First-principles data

[r²SCAN+rVV10] TiIrPt [P63/mmc] (remark: doubtful: it includes the strain energy of another functional's geometry): formation energy = -0.84 eV per atom
[hybrid DFT (HSE06)] HfCu2 [P6/mmm]: formation energy = -0.07 eV per atom
[vdW-DF-cx] ZrScFePd [I4/mmm] (remark: doubtful: it includes the strain energy of another functional's geometry): formation energy = -0.51 eV per atom
[PET-MAD-S 1.6 (machine-learned potential)] Ta2PdRu5Si4 [I4/mmm]: formation energy = -0.53 eV per atom
[DFT-PBEsol] RhPt3 [Pmmm]: formation energy = -0.01 eV per atom
[hybrid DFT (HSE06)] Cd2HgZnS4 [Pmm2]: formation energy = -0.69 eV per atom
[LAK] Cu4InAu3Sn4 [I-42m] (remark: doubtful: it includes the strain energy of another functional's geometry): formation energy = 0.08 eV per atom
[DFT-PBEsol] BaLa2Pt [R3m]: formation energy = -0.50 eV per atom
[DFT-PBEsol] AgCu2Al [Pmm2]: formation energy = -0.08 eV per atom
[DFT (LDA)] Mn2Pt3 [I4/mmm] (remark: not the ground state; doubtful: it relaxed to a cell whose proportions differ from the given one's by over 8%): formation energy = -0.11 eV per atom
[DFT-PBEsol] CsTlCu2Br2Cl2 [C2]: formation energy = -0.90 eV per atom
[DFT (r2SCAN)] silver(I) iodate [R3m] (remark: doubtful: two programs disagree under PBEsol): formation energy = -0.24 eV per atom; vs lab value: AgIO3 (Pca21): formation enthalpy = -171.1 kJ/mol, or -0.3547 eV/atom (298 K)
[DFT (LDA)] Sb3Al3N2As4 [P3m1] (remark: doubtful: it includes the strain energy of another functional's geometry): formation energy = 0.01 eV per atom
[DFT (LDA)] SrPtZn [P4/nmm] (remark: doubtful: it includes the strain energy of another functional's geometry): formation energy = -0.64 eV per atom
[r²SCAN-L] CaIrAl4Si2 [P4/mmm]: formation energy = -0.56 eV per atom
[LAK] HfPdCuGe2 [I-4m2] (remark: doubtful: it includes the strain energy of another functional's geometry): formation energy = -0.28 eV per atom